First-principles data

PdSeIBr (P-1) / r²SCAN+rVV10 / per-atom electron population of the occupied Br(4p) states 5.2 / occupied Br 4p band centre relative to the VBM -2.62 eV
Pr₂MoC₂ (No. 136) / r²SCAN / per-atom electron population of the occupied Pr(5d) states 2.2 / occupied Pr 5d band centre relative to E_F -2.35 eV / per-atom electron population of the occupied Mo(4d) states 4.9 / occupied Mo 4d band centre relative to E_F -3.04 eV / per-atom electron population of the occupied C(2p) states 3.1 / occupied C 2p band centre relative to E_F -3.19 eV